Calculated properties

According to r²SCAN+rVV10, La<sub>2</sub>NF<sub>2</sub> [P-3m1] has a V/N of 17 Å^3/atom.
According to r2SCAN, Ta4CrSi3 [I4/mcm] has a V/N of 15 Å^3/atom.